reaction CoCp(CO)* → Co(CO)* + (Cp)* on Al/Co-terminated CoAl(110) by RPBE//rev-vdW-DF2 (remark: this method puts whole depositions too far uphill) -> reaction energy E_rxn, non-interacting separate adsorbates 0.96 eV
a-ZrO2 between platinum (111) contacts, Zr atom (bonded to 6 O at 2.04 to 2.45 Å and 1 Pt at 2.81 Å; 2.8 Å into the amorphous ZrO2 from the electrode's outer plane) in a stack by PBEsol ΔSCF on r²SCAN geometries (remark: atoms' shifts narrowly missed their lab check; one small model of the interface; the shift's zero is unsure by a few tenths of an eV) -> Zr 3d XPS chemical shift referenced to the average binding energy of amorphous ZrO2 sites 3 to 5.5 Å from the metal 0.02 eV, initial-state shift of the zirconium 3d binding energy from its average in the amorphous ZrO2 at distances of 3 to 5.5 Å from the metal 0.52 eV, final-state term of ΔEB(Zr 3d) relative to the mean line 3–5.5 Å from the metal in a-ZrO2 -0.50 eV
Al1 Ir1 in Pm-3m, antisite disorder, S_LRO = 0.00, versus 1 for the ordered crystal and 0 for random site occupancy by r²SCAN on PBEsol geometries (remark: the lattice partly rebuilt itself on relaxing; a cell changed shape, which a film might not allow) -> approximate percentage of the projected density of states at EF on Ir atoms 96 %, approximate percentage of the projected density of states at EF on Al atoms 4 %
gas-phase reaction Ti(NEtMe)4 + HF → TiF(NEtMe)3 + HNEtMe by transition-state theory on ωB97M-V//PBE0-D3(BJ) (remark: not checked against measurements; the reactants first form a complex; the barrier from the reactants' complex may be much higher) -> log10(k′/s⁻¹), with k′ the pseudo-first-order rate constant at 100 Pa co-reactant and 200 °C 5.5, log10(k′/s⁻¹), with k′ the pseudo-first-order rate constant at 100 Pa co-reactant and 300 °C 4.9, log10(k′/s⁻¹), with k′ the pseudo-first-order rate constant at 100 Pa co-reactant and 400 °C 4.4
gas-phase dissociative electron attachment e⁻ + Et2O → CH3CH2OCH2CH2 + H⁻, parent molecule: diethyl ether by B2GP-PLYP-D3(BJ)//ωB97X-D3(BJ) (remark: not checked against measurements) -> 0 K thermochemical threshold energy 3.73 eV
otherwise H-covered Si(001)-2×1, calculated in a cell of four dimers, reaction Cl* + H* → HCl(g) (recombinative desorption) at the two atoms of one dimer (Si-Cl and Si-H), surface cell area 1.18 nm² by HSE06-D3(BJ)//r²SCAN+rVV10 with a CCSD(T) cluster correction (remark: not checked against measurements) -> reaction energy to the separated products 2.99 eV
BHCl2 adsorbed on Co(0001) by detailed balance with unit sticking on r²SCAN+rVV10//rev-vdW-DF2 (remark: the same calculation in rev-vdW-DF2 missed its lab check on binding energies) -> log10 of the rate constant for desorption in s⁻¹ at 200 °C -2.9, log10 of the rate constant for desorption in s⁻¹ at 300 °C 0.5, log10 of the rate constant for desorption in s⁻¹ at 400 °C 2.9
SrTiO3/BaZrO3 superlattice (perovskite structure, (001) orientation), period of 3 + 1 cation planes, relaxed to zero stress, Pc symmetry by PBEsol (remark: not checked against measurements) -> calculated VBM–CBM gap 2.41 eV
SiF4/Mo(111) by r²SCAN+rVV10//rev-vdW-DF2 (remark: the same calculation in rev-vdW-DF2 missed its lab check on binding energies) -> adsorption Gibbs free energy ΔG_ads(T, p) at T = 200 °C and p = 10 Pa, harmonic approximation 0.58 eV, adsorption Gibbs free energy ΔG_ads(T, p) at T = 300 °C and p = 10 Pa, harmonic approximation 0.79 eV, adsorption Gibbs free energy ΔG_ads(T, p) at T = 400 °C and p = 10 Pa, harmonic approximation 0.99 eV
m-HfO2, H-N pair (H_i–N_i), spin-polarized, total moment 1 μB at charge state +1 and 0 μB at charge state 0, not the lowest-energy structure but a metastable one at charge state 0 by HISS (remark: one charge is never the lowest (negative U); this method missed its lab check) -> (0/+) donor level above the valence band 2.70 eV, (0/+) donor level below the conduction band 3.88 eV
splitting of adsorbed CH3CHCH2 into adsorbed CH3CHCH and one hydrogen adatom on the nitrogen-terminated (10-11) plane of epsilon-phase TaN by r²SCAN+rVV10//rev-vdW-DF2 (remark: not checked against measurements) -> reaction energy E_rxn, non-interacting separate adsorbates -0.62 eV
the gas-phase dissociative ionization e⁻ + RhCl(PF3)2 → Rh(PF3)2 + Cl⁺ + 2 e⁻ by PBE0-D3(BJ)//ωB97X-D3(BJ) (remark: not checked against measurements) -> 0 K thermochemical threshold energy 16.62 eV